Computed values

[harmonic transition-state theory on rev-vdW-DF2] CH3NH2* decomposition to CH2NH2* + H* on the Si termination of C49-TiSi2(021) in the a < c < b cell setting (remark: this method missed its lab check on barriers): log10 of the forward rate constant in s⁻¹ at 200 °C = 1.0, log10 of the forward rate constant in s⁻¹ at 300 °C = 2.8, log10 of the forward rate constant in s⁻¹ at 400 °C = 4.1, 300 °C reverse rate constant per site at unit coverages, log10(k/s⁻¹) = -0.8, reactive sticking coefficient at 300 °C (log10) = -5.4
[ωB97X-D3(BJ)] gaseous SnHMe2⁻, singlet, anion of: hydridodimethyltin: Sn partial atomic charge (Hirshfeld) = -0.17 e, partial charge (Hirshfeld) of the lone H on central Sn = -0.20 e, Hirshfeld charge per methyl ligand = -0.32 e
[r2SCAN meta-GGA] reduced-density amorphous InGaZnO4 (ρ = 5.53 g cm⁻³), O atom (bonded to 2 Ga and 1 Zn; 3.26 Å from the defect) at interstitial H (charge -1; as a hydroxyl; nearest metals Ga at 2.3 Å, Zn at 2.6 Å, In at 2.8 Å, In at 2.8 Å and Zn at 2.9 Å) (remark: such values missed their lab check; a learned potential made the glass; it may ionize in a larger cell; metals trap two of the electrons, and in HSE06 such forms are almost never as stable as charge +1; includes a lasting rearrangement of the glass): oxygen-17 quadrupolar coupling C_Q = 5.50 MHz, EFG asymmetry parameter η = 0.10
[r2SCAN + a Boltzmann size-effect model] NiSi2 (Fm-3m), averaged over orientations, single crystal with fully diffuse surfaces (remark: not checked against measurements; its bulk resistivity comes from a calculation that missed its lab check): electrical resistivity as a 5 nm thin film at 295 K = 25.5 micro-ohm cm, electrical resistivity as a 10 nm thin film at 295 K = 18.7 micro-ohm cm, electrical resistivity as a 20 nm thin film at 295 K = 15.1 micro-ohm cm, electrical resistivity as a 50 nm thin film at 295 K = 12.8 micro-ohm cm